## bare θ-TaN(0001), ending in Ta, O atom (in C6MoO6; bonded to C; one of 2 alike) of reacted Mo(CO)6 (split into C5MoO5 (on Ta) and CO (on Ta)), coverage 1.12 per nm²
RPBE ΔSCF on r2SCAN+rVV10 geometries results
remark: its lab check passed, but had no case like this; the surface is metastable, as it has a lower form; other products may be lower; a charge-transfer final state, so the main line may lie higher
O 1s core-level binding energy (CLBE, Fermi-level reference, aligned to one measured peak): 532.59 eV

## sandwich of non-crystalline SiO$_2$ between TiN(001) slabs (oxygen content raised by 1.7 atoms per nm²), O atom (bonded to 2 Si at 1.61 to 1.66 Å with an angle of 134°; 2.6 Å from the defect's centre; 3.7 Å into the amorphous SiO2 from the electrode's outer plane) at an O vacancy (3.9 Å into the amorphous SiO2 from the electrode's outer plane) in a stack
r2SCAN ΔSCF results
remark: atoms' shifts narrowly missed their lab check; one small model of the interface; the oxide's binding energies are probably too high
O 1s XPS peak position in binding energy (E$_F$ = 0, calibrated to one measured peak): 532.63 eV

## amorphous HfO2 with 6.7 F per nm², O atom (bonded to C, and to Hf of the surface; accepting an H bond from O) of intact adsorbed acetylacetone (enol), coverage 0.84 per nm²
HSE06 ΔSCF on r2SCAN+rVV10 geometries results
remark: its lab check passed, but had no case like this; one small patch, and a learned potential made the glass; the surface is metastable, as it has a lower form
E$_B$(O 1s) (adsorbate-free surface E$_{vac}$ = 0, calibrated to one experimental line): 538.40 eV
O 1s BE shift from the substrate signal: 2.77 eV

## Si(111) with a full monolayer of Cl, one bound to each top Si atom, O atom (in C4H10AlO; bonded to C and Al) of reacted AlMe2(OiPr) (split into C4H10AlClO (with Cl from the slab, with no bond to the surface) and CH3 (on Si)), coverage 0.87 per nm²
HSE06 ΔSCF on r2SCAN+rVV10 geometries results
remark: its lab check passed, but had no case like this; other products may be lower
E$_B$(O 1s) (adsorbate-free surface E$_{vac}$ = 0, calibrated to one experimental line): 536.29 eV

## bare AlN (10$\bar{1}$0) substrate, O atom (bonded to C; one of 2 alike) of intact adsorbed W(CO)6, coverage 1.08 per nm²
PBEsol ΔSCF on r2SCAN+rVV10 geometries results
remark: its lab check passed, but had no case like this; at best metastable, as a reacted form is lower; a bond of the surface opens
E$_B$(O 1s) (adsorbate-free surface E$_{vac}$ = 0, calibrated to one experimental line): 537.07 eV

## bare Co(0001), O atom (bonded to H and O) of intact adsorbed H2O2, coverage 1.19 per nm²
PBEsol ΔSCF on r2SCAN+rVV10 geometries results
remark: at best metastable, as a reacted form is lower
O 1s core-level binding energy (CLBE, Fermi-level reference, aligned to one measured peak): 531.64 eV

## Ru(0001) with a quarter monolayer of atomic oxygen adsorbed at hcp hollows in a (2×2) arrangement, O atom (bonded to H and Si, and to Ru of the surface; donating an H bond to O) of intact adsorbed SiMe3(OH), coverage 0.99 per nm²
RPBE ΔSCF on r2SCAN+rVV10 geometries results
remark: its lab check passed, but had no case like this
O 1s core-level binding energy (CLBE, Fermi-level reference, aligned to one measured peak): 532.31 eV

## β-Si$_3$N$_4$(0001) carrying 6.0 F nm⁻² and 6.0 NH nm⁻², O atom (bonded to N and Si of the surface) of adsorbed atomic O, coverage 0.67 per nm²
r2SCAN ΔSCF on r2SCAN+rVV10 geometries results
remark: its lab check passed, but had no case like this; a bond of the surface opens
E$_B$(O 1s) (adsorbate-free surface E$_{vac}$ = 0, calibrated to one experimental line): 537.75 eV

## OH-terminated amorphous InGaZnO$_4$ (6.9 OH nm⁻²), surface O atom (bonded to H and Ga, and to Mo of the adsorbate; donating an H bond to O; 1.4 Å below the adsorbate-free surface's top heavy atom) beside the adsorbed product of the step O-MoF5* + H2O → O-MoF4(OH)* + HF (earlier: MoF6 binds at O-H and loses F as HF), coverage 0.86 per nm²
PBEsol ΔSCF on r2SCAN+rVV10 geometries results
remark: its lab check passed, but had no case like this; one small patch, and a learned potential made the glass; the surface is metastable, as it has a lower form; the product may have lower forms
E$_B$(O 1s) (adsorbate-free surface E$_{vac}$ = 0, calibrated to one experimental line): 536.71 eV
O 1s BE shift from the substrate signal: 2.07 eV

## clean anatase TiO$_2$(101), O atom (in C9H21O3Ti; bonded to C and Ti, and to Ti of the surface; one of 2 alike) of the adsorbed product of the step Ti(OiPr)4 → Ti(OiPr)3* + OiPr*, coverage 0.86 per nm²
PBEsol ΔSCF on r2SCAN+rVV10 geometries results
remark: its lab check passed, but had no case like this; the product may have lower forms
E$_B$(O 1s) (adsorbate-free surface E$_{vac}$ = 0, calibrated to one experimental line): 537.06 eV
O 1s BE shift from the substrate signal: 1.39 eV

## α-quartz SiO$_2$(0001) with a geminal silanol density of 9.7 nm⁻², surface O atom (bonded to 2 Si, and to C of the adsorbate; 1.4 Å below the adsorbate-free surface's top heavy atom) beside intact adsorbed CH2, coverage 0.70 per nm²
HSE06 ΔSCF on r2SCAN+rVV10 geometries results
remark: its lab check passed, but had no case like this; at best metastable, as a reacted form is lower
E$_B$(O 1s) (adsorbate-free surface E$_{vac}$ = 0, calibrated to one experimental line): 540.13 eV
O 1s BE shift from the substrate signal: 2.15 eV

## TiN(111) with a complete NH monolayer at the would-be N positions, O atom (in CH3O3S, which has no bond to the surface; bonded to S; accepting an H bond from N; one of 3 alike) of reacted MeSO3H (split into CH3O3S (with no bond to the surface) and H (on N)), coverage 1.08 per nm²
r2SCAN ΔSCF on r2SCAN+rVV10 geometries results
remark: its lab check passed, but had no case like this; an idealized termination; other products may be lower; the hole is probably overscreened in this small cell
O 1s core-level binding energy (CLBE, Fermi-level reference, aligned to one measured peak): 531.45 eV